Formula  Symmetry  Theory  Result
KCmSe2  R-3m  r²SCAN+rVV10  field gradient Vzz (K) -1.23 ×10²¹ V/m²; field gradient's asymmetry (K) 0.00; quadrupole coupling size (K) 1.80 MHz; highest NQR line (K) 0.898 MHz; field gradient Vzz (Se) -0.06 ×10²¹ V/m²; field gradient's asymmetry (Se) 0.41
ZrRh3Al2  P4/mmm  r2SCAN  computed band gap 0.00 eV
Mn2ZrNbO8  Cmmm  r²SCAN+U  field gradient Vzz (Mn) 4.38 ×10²¹ V/m²; field gradient's asymmetry (Mn) 0.67; quadrupole coupling size (Mn) 35.0 MHz; highest NQR line (Mn) 9.77 MHz; field gradient Vzz (Zr) -5.24 ×10²¹ V/m²; field gradient's asymmetry (Zr) 0.81
CsRb2AgS2  Pnnm  r²SCAN+rVV10  field gradient Vzz (Cs) 5.64 ×10²¹ V/m²; field gradient's asymmetry (Cs) 0.28; quadrupole coupling size (Cs) 0.468 MHz; highest NQR line (Cs) 0.099 MHz; field gradient Vzz (Rb) -2.65 ×10²¹ V/m²; field gradient's asymmetry (Rb) 0.39
BaScReO6  P312  r²SCAN shifted to the HSE06 gap  refractive index at 589 nm (across c) 2.19; refractive index at 589 nm (along c) 2.14
W2FeB2  Immm  r2SCAN  plasma frequency 3.36 eV; rms Fermi velocity 3.29 ×10⁵ m/s; resistivity times mean free path 15.7 ×10⁻¹⁶ Ω m²; lowest plasma frequency 3.02 eV; highest plasma frequency 3.73 eV; resistivity times mean free path along best axis 13.5 ×10⁻¹⁶ Ω m²
Mn3Au5  P4/mmm  r2SCAN  electrons per atom (filled shells, Mn 3d) 5.5; band centre from the Fermi level (filled shells, Mn 3d) -3.33 eV; electrons per atom (filled shells, Au 5d) 9.7; band centre from the Fermi level (filled shells, Au 5d) -4.83 eV
La4SiBr6  Pbam  r²SCAN+rVV10  formation energy -1.88 eV per atom
Mn4CuZnC2  P-6m2  r²SCAN + spin-orbit coupling  orbital moments (spins along c, Cu) 0.013 μB; orbital moments (spins along a, Cu) 0.013 μB
Tb2Co2I  P63/mmc  r2SCAN  permittivity at 633 nm (ε1) 6.8; permittivity at 633 nm (ε2) 14
CaBe2(PO4)2  P21/c  r²SCAN + spin-orbit coupling  valence spin splitting 0.00 meV; valence spin splitting coefficient α 0.00 eV Å; conduction spin splitting 0.00 meV; conduction spin splitting coefficient α 0.00 eV Å
MgIn2Se4  P-42m  r²SCAN+rVV10  energy above hull 13 meV/atom; cohesive energy 3.46 eV/atom; density 4.81 g/cm³